Simulation summary

compound, case, theory, remark, size of the quadrupole coupling C_Q of ⁶⁷Zn (mean over 5 sites where that is Zn) [MHz], size of the quadrupole coupling C_Q of ⁶⁷Zn (lowest of 5 sites where that is Zn) [MHz], size of the quadrupole coupling C_Q of ⁶⁷Zn (highest of 5 sites where that is Zn) [MHz], scatter (1σ) of the size of the quadrupole coupling C_Q of ⁶⁷Zn (over 5 sites where that is Zn) [MHz], size of the quadrupole coupling C_Q of ⁷¹Ga (mean over 6 sites where that is Ga) [MHz], size of the quadrupole coupling C_Q of ⁷¹Ga (lowest of 6 sites where that is Ga) [MHz]
glassy InGaZnO4, nearest metal to an H on metal at an O vacancy holding two H (charge +2), LAK on r2SCAN geometries, such values missed their lab check; a learned potential made the glass; some sites include a lasting rearrangement of the glass, 19.0, 13.0, 26.1, 4.8, 15.2, 8.8